Computed values

* cubic Y2O3 (space group Ia-3), Cl on O's site, with the pure elements as reservoirs: HSE06 (remark: a lower state may be missing; not checked against measurements) formation energy (E_F = E_g/2) 2.50 eV, favored charge state for the Fermi level at the gap center 1 e, defect formation energy of the +1 charge state for E_F at the valence band edge -0.32 eV, defect formation energy of the 0 charge state for E_F at the valence band edge 4.55 eV, defect formation energy of the -1 charge state for E_F at the valence band edge 10.04 eV
* zinc-blende InP (space group F-43m), Sb on P's site, with the pure elements as reservoirs: HSE06 (remark: not checked against measurements) formation energy (E_F = E_g/2) 0.67 eV, favored charge state for the Fermi level at the gap center 0.00 e, defect formation energy of the 0 charge state for E_F at the valence band edge 0.67 eV
* wurtzite GaN (space group P63mc), Si on N's site, with the pure elements as reservoirs: HSE06 (remark: not checked against measurements) formation energy (E_F = E_g/2) 6.12 eV, favored charge state for the Fermi level at the gap center 0.00 e, defect formation energy of the +3 charge state for E_F at the valence band edge 3.22 eV, defect formation energy of the +1 charge state for E_F at the valence band edge 4.91 eV, defect formation energy of the 0 charge state for E_F at the valence band edge 6.12 eV, defect formation energy of the -1 charge state for E_F at the valence band edge 7.85 eV
* rhombohedral TiBaO3, H_{i}, Δμ_i = 0 for all elements, relative to the elemental phases: r2SCAN with HSE06 band edges (remark: a lower state may be missing; not checked against measurements) formation energy (E_F = E_g/2) -0.25 eV, favored charge state for the Fermi level at the gap center 1 e